## Cu3GaN (space group Pm-3m), at 2.5 GPa
GGA-PBEsol results
computed band gap: 0.00 eV

## Zn9Cd (space group Amm2), P = 7.5 GPa
r²SCAN results
density of states within about 0.2 eV of the Fermi level: 0.203 states/eV per atom